Calculated properties

## T-phase (P42/nmc) ZrO2 (001) film with 6 layers of metal ions and vacuum on both sides, indexing cell 3.6 Å × 3.6 Å × 5.2 Å, HF uptake of 1 per 26 Å² per side
r²SCAN on r²SCAN+rVV10 geometries results
remark: not checked against measurements
parent bulk phase energy with the monoclinic (P21/c) bulk set to zero: 79.8 meV per cation

## a free-standing (101) film of 8 cation layers cut from polar orthorhombic (Pca21) Hf0.5Zr0.5O2, polar axis c, Hf and Zr in alternate planes, 1×2 cell, with 3 × (F⁻ added on the positive face and O replaced by F on the negative face) per 74 Å² cell
LDA on r²SCAN+rVV10 geometries results
remark: not checked against measurements
parent bulk phase energy with the monoclinic (P21/c) bulk set to zero: 43.3 meV per cation
E_vac(P+ face) − E_vac(P− face): 0.27 eV